Task: estimate the RPBE result for cubic Laves phase Al2Y (remark: not checked against measurements).
Answer: electron-phonon coupling constant λ 0.359, transport electron-phonon coupling constant λ_tr 0.375 and logarithmic average phonon energy ω_log 21.1 meV

Q: What does HSE06 on r2SCAN geometries give for an H atom (neighbours In at 1.81 Å (which has 5 O), In at 2.11 Å (4 O); nearest O at 2.63 and 2.69 Å) at an O vacancy holding one H (charge 0; as H on metal; the missing O was bonded to 3 In and 1 Ga; nearest metals In at 1.8 Å, In at 2.4 Å, Ga at 2.5 Å, In at 3.5 Å and In at 3.6 Å) in In-Ga-Zn oxide (amorphous, 2:1:1 metal atomic ratio) (remark: not checked against measurements; a learned potential made the glass; this form is never the stable one in HSE06)?
A: The isotropic ¹H hyperfine coupling is 12.7 MHz, the principal ¹H hyperfine value (smallest in size) is 11.5 MHz, the principal ¹H hyperfine value (middle in size) is 12.0 MHz and the principal ¹H hyperfine value (largest in size) is 14.6 MHz.

Q: What does PBE0-D3(BJ)//ωB97X-D3(BJ) give for the gas-phase dissociative ionization e⁻ + SnCl2(SMe2) → SnCl2 + Me2S⁺ + 2 e⁻ (remark: not checked against measurements)?
A: The thermochemical threshold energy at 0 K is 9.36 eV.

Task: estimate the RPBE + Boltzmann transport with electron-phonon scattering result for cubic Li-Ag-Al compound LiAg2Al (No. 225) (remark: the same calculation in r2SCAN missed its lab check on Hall coefficients for a constant mean free path).
Answer: ordinary weak-field Hall coefficient at 295 K (negative if electron-like) 0.561 ×10⁻¹⁰ m³/C and phonon-limited Hall mobility at 295 K 11 cm²/(V s)

Q: What does ωB97M-V//ωB97X-D3(BJ) give for the gas-phase dissociative ionization e⁻ + ZnH(OtBu) → ZnH⁺ + OtBu + 2 e⁻ (remark: not checked against measurements)?
A: The thermochemical threshold energy at 0 K is 11.62 eV.

Task: estimate the ωB97M-V/SMD//B3LYP-D4 with 12 explicit outer waters result for CH6N⁺(aq) (singlet; ligand, in any protonation state: methylamine).
Answer: mean total intrinsic atomic orbital charge on the outer waters 0.17 e

Q: What does DD-RSH-CAM give for a molybdenum interstitial in aluminium antimonide (remark: a lower state may be missing; this method missed its lab check on levels)?
A: The zero phonon line (electron capture at charge +1) is 1.20 eV, the relaxation energy (electron capture at charge +1) is 0.14 eV, the mean phonon energy (electron capture at charge +1) is 31 meV, the lower bound on the Huang Rhys factor (electron capture at charge +1) is 4.5, the classical barrier to nonradiative capture (electron capture at charge +1) is 2.07 eV and the emission peak if radiative (electron capture at charge +1) is 1.06 eV.

Task: estimate the a mean-field microkinetic model on r2SCAN+rVV10//rev-vdW-DF2 (worse than guessing on published processes) result for thermal ALD of Ru on Ru(0001) from Ru(MeCp)2, then O2, then H2 (doses: 10 Pa for 2 s then 100 Pa for 10 s then 100 Pa for 10 s, with 5 s purges) (remark: this model missed its lab check; the model has no sink for the precursor's carbon, so any that stays limits growth; no growth of Ru, with solid RuO2 favoured; that may be false, as this functional puts deposition too far uphill).
Answer: net Ru growth per cycle (100 °C) 0.00 atoms/nm²

Q: What does rev-vdW-DF2//r2SCAN+rVV10 give for the reaction O(surface) + 2 HCl(g) → 2 Cl(surface) + H2O(g) on rearranged bare β-Ga2O3(010) after 2-for-1 replacement of oxygen by chlorine (7.3 O replaced per nm²) (simulation cell with a 1.37 nm² cross-section parallel to the surface) (remark: not checked against measurements; a rebuilt layer, which a real surface needn't reach)?
A: The mean reaction energy (from zero up to this coverage) is -1.38 eV and the mean reaction energy (from 5.1 per nm² up to this coverage) is -0.57 eV.

Task: estimate the transition-state theory on HSE06-D3(BJ)//r2SCAN+rVV10 result for the reaction [C2H5O]* + Ru(EtCp)2 → EtCp* + [C2H5O]Ru(EtCp) (Ru(EtCp)2 = bis(ethylcyclopentadienyl)ruthenium) at a full inhibitor layer of ethanol (bound by EtOH + OH* → C2H5O* + H2O; 5.9 per nm²), less one molecule per cell, on OH-terminated amorphous HfO2 (6.7 OH nm⁻²) (lateral cell area 1.19 nm², under 10 Pa of gas) (remark: not checked against measurements; from a constrained structure, not a true saddle; one patch of a glass that a learned potential made; the final products' energy is unknown; with estimated vibrations).
Answer: log10 of the net rate per site in s⁻¹, ignoring competing reactions (150 °C) -59.2, log10 of the net rate per site in s⁻¹, ignoring competing reactions (250 °C) -48.3 and log10 of the net rate per site in s⁻¹, ignoring competing reactions (350 °C) -40.8

Task: estimate the rev-vdW-DF2 result for a 6-atom Ti cluster on bare Si(100), with buckled dimers (p(2×2)) (unreacted with the surface) (remark: the same calculation in r2SCAN+rVV10 missed its lab check; an atom lies within the surface; a larger cell may hold a lower, longer shape; rests on an intact structure that is metastable against reacting with the surface; the flat form isn't level).
Answer: energy of the heaped or upright form less the flat-lying form 1.15 eV

Q: What does HSE06-D3(BJ)//r2SCAN+rVV10 give for the reaction In* + 3 F* + PMe3(g) → In vacancy + InF3(PMe3)(g) at a top In atom (originally bonded to 6 F) on InF3(01-12) slab (simulation cell with a 1.17 nm² cross-section parallel to the surface) (remark: not checked against measurements)?
A: The overall reaction energy per atom removed is 3.14 eV.